Crystal, Theory, Remark, Result
"tetragonal AgAlSe2(103)/tetragonal AgGaS2(103), lattice match 2", r²SCAN+rVV10 with dielectric-dependent hybrid r²SCAN band edges, not checked against measurements, valence band lineup (AgAlSe2 measured from AgGaS2) 0.17 eV; conduction band lineup (AgAlSe2 measured from AgGaS2) 0.29 eV
SiC(110) (F-43m)/monoclinic PbTi3O7(100), r²SCAN+rVV10 with HSE06 band edges, -, valence band lineup (SiC measured from PbTi3O7) 0.73 eV; conduction band lineup (SiC measured from PbTi3O7) -0.33 eV
trigonal ZrS2(0001)/tetragonal MgGeP2(110), r²SCAN+rVV10 with HSE06 band edges, -, valence band lineup (ZrS2 measured from MgGeP2) -0.90 eV; conduction band lineup (ZrS2 measured from MgGeP2) -1.31 eV
"tetragonal ZnSiAs2(110)/tetragonal AlInP2(112) [zincblende (110)], lattice match 3", HSE06, not checked against measurements, valence band lineup (ZnSiAs2 measured from AlInP2) 0.50 eV; conduction band lineup (ZnSiAs2 measured from AlInP2) 0.01 eV
I4mm Pb2ZrTiO6(110) [perovskite (100)] on I-42d AgAlS2(101), r²SCAN+rVV10 with HSE06 band edges, -, valence band lineup (Pb2ZrTiO6 measured from AgAlS2) -1.16 eV
SiO2(001) (P41212)/HfO2(001) (Pbca), r²SCAN+rVV10 with HSE06 band edges, -, valence band lineup (SiO2 measured from HfO2) -0.18 eV; conduction band lineup (SiO2 measured from HfO2) 1.36 eV
"P-4m2 AlGaAs2(112) [zincblende (110)] on P-4m2 AlInP2(112) [zincblende (110)], fit 2", r²SCAN+rVV10 with dielectric-dependent hybrid r²SCAN band edges, not checked against measurements, valence band lineup (AlGaAs2 measured from AlInP2) 0.43 eV; conduction band lineup (AlGaAs2 measured from AlInP2) -0.08 eV
Pnma Sb2S3(100) on I41/a CaWO4(001), r²SCAN+rVV10 with HSE06 band edges, -, valence band lineup (Sb2S3 measured from CaWO4) 2.68 eV; conduction band lineup (Sb2S3 measured from CaWO4) -1.12 eV